Calculated properties

PBEsol run on Co₂Ni₂GeSi₃ (Pm, no. 6) finished: average bond length from Ni to its 10 closest atoms = 2.502 Å